Task: estimate the rVV10 result for Nb2 S6 W1 (C2/m).
Answer: DOS near E<sub>F</sub> (about ±0.4 eV) 0.362 states/eV per atom